With r²SCAN, we obtain for monoclinic CsGaHO10P3 [C2] (remark: has imaginary modes) a most negative vibrational frequency of the lattice of -385 cm⁻¹, a max. phonon frequency of 1379 cm⁻¹ and a frequency of the highest longitudinal optical (LO) mode at the Γ point of 1379 cm⁻¹.